underdense amorphous InGaZnO$_{4}$ of density 5.53 g/cm³, O atom (bonded to 3 Ga; 2.46 Å from the defect) at an O vacancy (charge 0; the missing O was bonded to 2 Ga and 2 Zn; nearest metals Ga at 1.2 Å, Zn at 1.8 Å, Zn at 1.9 Å, Ga at 2.6 Å and Ga at 2.9 Å); LAK on r2SCAN geometries (remark: such values missed their lab check; a learned potential made the glass); ¹⁷O quadrupolar coupling constant C_Q: 5.38 MHz